Simulation summary

| Formula | Space group | Functional | Largest lasting moment of a d shell in the paramagnet [μB] | Largest instantaneous moment of a d shell [μB] | Mass enhancement of the quasiparticles |
|---|---|---|---|---|---|
| ordered Ta0.5Nb0.5W2 | C2/m | PBEsol+DMFT | 0.068 | 1.705 | 1.014 |